HSE06 on r2SCAN geometries gives an O vacancy holding one H (charge 0; as H on metal; the missing O was bonded to 2 In and 1 Ga; nearest metals In at 1.7 Å, In at 2.1 Å, Ga at 2.9 Å, Zn at 3.0 Å and Ga at 3.1 Å) in underdense amorphous InGaZnO4 of density 5.53 g/cm³ (remark: not checked against measurements; a learned potential made the glass; it may ionize in a larger cell; this form is never the stable one in HSE06) a standard deviation of the whole ESR pattern from In, Ga and H hyperfine splittings of 481.0 mT, a standard deviation of the whole ESR pattern from In, Ga and H hyperfine splittings (without the nucleus that adds most) of 10.1 mT and a participation ratio of the spin (as a share of a cell of about 170 atoms) of 0.032.

r2SCAN+rVV10//rev-vdW-DF2 predicts that the reaction SiHCl3* → SiCl3* + H* on Si-terminated TaSi2(10-12) precovered with 7.9 Cl per nm² (1.53 nm² cell) (remark: the same calculation in rev-vdW-DF2 missed its lab check on clean surfaces' barriers; the surface itself rearranges; the layer rearranges into a lower form than its reference; counts from the reactant's rearranged layer; the top may be too high, as its layer is in a higher form than the reactant's; may include a further rebuilding of the surface) has an activation barrier from the adsorbed reactant of 1.81 eV.

DLPNO-CCSD(T)/CBS//B3LYP-D4 plus ωB97M-V/SMD solvation gives hydrolysis of the In–As bond in the InAs cluster model In(OH)2(H2O)-AsH2 by H2O in aqueous solution (no further explicit waters, etchant at 1 mol/L, hydrolysis) (remark: this method missed its lab check; the metal has fewer neighbors than in many solids, so may react far more easily than its film; the metal may hold too few waters; ωB97M-V's barriers on metals are below measured ones) a Gibbs energy barrier at 25 °C (largest rise from the reactants or any minimum reached first) of 124.9 kJ/mol and a log10 of the Eyring rate per bond in s⁻¹ (25 °C, in pure water) of -9.1.

HSE06 predicts that a Pt interstitial in zinc telluride (remark: a lower state may be missing; this method missed its lab check on levels) has an emission width at 300 K (electron capture at charge +1) of 0.22 eV.

r2SCAN ΔSCF on r2SCAN+rVV10 geometries gives a C atom (in C4F5; bonded to 2 F and C) of reacted hexafluorobutadiene (split into F (on Hf) and C4F5 (on O)) on hydroxylated monoclinic HfO2(-111), with 2.3 terminal OH, 2.3 bridging OH and 2.3 H2O per nm² (coverage 0.76 per nm²) (remark: its lab check passed, but had no case like this; other products may be lower; less sure, as electrons probably drifted into a level that the hole pulls down) a core-level C 1s binding energy (from the vacuum level of the adsorbate-free surface, calibrated to one measured line) of 294.02 eV.

binary-encounter-Bethe (BEB) theory on G0W0 levels//ωB97X-D3(BJ) gives gaseous V(O)H2 (name: dihydridooxovanadium) (remark: not checked against measurements) a total electron-impact ionization cross section at 70 eV of 6.31 Å², a total electron-impact ionization cross section at 100 eV of 6.31 Å², a total electron-impact ionization cross section at 200 eV of 5.30 Å², a total electron-impact ionization cross section at 500 eV of 3.29 Å² and a total electron-impact ionization cross section at 1000 eV of 2.04 Å².

RPBE on r2SCAN+rVV10 geometries predicts that a shorted capacitor of tetragonal (P4mm) PbZr0.5Ti0.5O3 (001) between Pd(001) electrodes (16 cation planes thick, ending in (Zr,Ti)O2 below and PbO above, ordered alloy, fcc Pd strained to fit the film, single domain) (remark: not checked against measurements; sensitive to the k-mesh; sensitive to spin; an interface reacted) has a difference between the polarities in the two interfaces' mean electron barrier (polarized up minus down) of 0.71 eV.

r2SCAN ΔSCF on r2SCAN+rVV10 geometries predicts that a Mo atom (bonded to 6 F, and to O of the surface) of intact adsorbed MoF6 on fluorinated wurtzite ZnO(10-10) (F coverage 11.9 nm⁻²) (coverage 0.75 per nm²) (remark: its lab check passed, but had no case like this; the surface is metastable, as it has a lower form; partly dissociated, with a bond stretched by over 18%; its calibration, in a metal, may not carry over; at best metastable, as a reacted form is lower; a bond of the surface opens; less sure, as electrons probably drifted into a level that the hole pulls down; functionals disagree widely; less sure for a transition metal in a compound) has a core-level Mo 3d5/2 binding energy (from the vacuum level of the adsorbate-free surface, calibrated to one measured line) of 241.10 eV.

r2SCAN ΔSCF gives a Be–O defect pair (Be_Ga–O_As) in gallium arsenide (charge 0, atom: Be with 3 As at 2.21 Å, part of the defect) (remark: such values missed their lab check, which had only other elements; one k-point can split like atoms by about 0.3 eV; functionals differ on Be's initial-state shifts) an initial-state part of the Be 1s shift (relative to Be on Ga's site at charge -1) of 0.53 eV and a final-state (screening) part of the Be 1s shift (relative to Be on Ga's site at charge -1) of 0.19 eV.

rev-vdW-DF2//r2SCAN+rVV10 predicts that the reaction Y(tfac)2* + Htfac(g) → Y(tfac)3* + H* (on O) (tfac = trifluoroacetylacetonate) at a top Y atom (originally bonded to 5 O) on bare bixbyite Y2O3(111) (1.94 nm² cell) (remark: not checked against measurements; a state may be metastable) has a reaction energy of the ligand's uptake of -1.91 eV.

HSE06 on r2SCAN+rVV10 geometries gives polar orthorhombic (Pca21) HfO2 with Al on 6.25% of the cation sites, Gd on 6.25% of the cation sites and compensating vacancies on 3.12% of the O sites (stress-free, one quasi-random Hf28Al2Gd2O62 cell, uniform polarization reversal with oxygen crossing the cation planes, through Pbcm) (remark: not checked against measurements; the polar phase is strongly distorted) a switching barrier of 189.0 meV per formula unit.

LC-ωPBE-D3(BJ)/SMD//B3LYP-D4 gives Si-O bond breaking by HF + H3O⁺ (aqueous, SiO_xN_y cluster model Si(OH)3-OSi(NH2)3) (3 further explicit waters, etchant at 1 mol/L, its parts already together, associative path) (remark: this method missed its lab check) a Gibbs energy barrier at 25 °C (largest rise from the reactants or any minimum reached first) of 34.4 kJ/mol and a log10 of the Eyring rate per bond in s⁻¹ (25 °C, 1 mol/L of preassociated etchant) of 6.8.